Ca3MgPd8 [P1, triclinic], V(Ca)× (next to 4 Ca and 12 Pd), 36-atom cell, from the pure elements
functional: r2SCAN
E_f: 2.3 eV

Cd4Hg2Se3Te3 [P3m1], neutral Te interstitial, 36-atom cell, from the pure elements
functional: PET-OMat-S (machine-learned potential)
E_f: 1.5 eV

Nb2Ru3Al [P4/mmm, tetragonal], V(Ru)× (8-fold site), 24-atom cell, from the pure elements
functional: PET-OMAD-S (machine-learned potential)
E_f: 1.8 eV

Sc4IrNi2 [R-3m, rhombohedral], H(i)×, 28-atom cell, from the pure elements
functional: r2SCAN
E_f: -0.7 eV

Hf4ZrS9Te [P3m1], neutral Hf vacancy (site 1 of 4), 45-atom cell, from the pure elements
functional: rMS-RPBEl
remark: doubtful: it includes the strain energy of another functional's geometry
E_f: 4.1 eV

Pd6Sb2P [P31m, trigonal], V(Pd)× (11-fold site), 27-atom cell, from the pure elements
functional: r2SCAN
E_f: 0.4 eV

Ba2AgAuAs2 [P-6m2], neutral Au vacancy, 24-atom cell, from the pure elements
functional: HSE06
remark: doubtful: it includes the strain energy of another functional's geometry
E_f: 1.0 eV

ordered Sc0.25Ga0.5Al0.25N [Cmmm, orthorhombic], V(Sc)×, 32-atom cell, from the pure elements
functional: SCAN+rVV10
remark: doubtful: it includes the strain energy of another functional's geometry
E_f: 9.0 eV